Compound	Symmetry	Theory	Mean atomic volume [A^3/atom]
beta-germanium nitride	-	r2SCAN	12.4
orthorhombic AsIn3PSb	No. 44	PBE+D3	30.4